First-principles data

When the (1 0 0) surface plane of SrTe3 (P-421m) (15.5-Å-thick slab) is calculated with PBEsol, the ionization energy is 5.01 eV.

When P_Te (site 4 of 8) in Hg7ZnTe8 (Pm) (1/16 substitution) is calculated with r2SCAN, the calculated energy gap between occupied and unoccupied states is 0.000 eV.

When a neutral Mg vacancy in BaMg2LaCo (P4/mmm) (30-atom cell, from the pure elements) is calculated with WC (remark: doubtful: it includes the strain energy of another functional's geometry), the E_form is 1.70 eV.

When SrV3O7 (Pmmn) is calculated with PBEsol, the calculated energy gap between occupied and unoccupied states is 0.615 eV.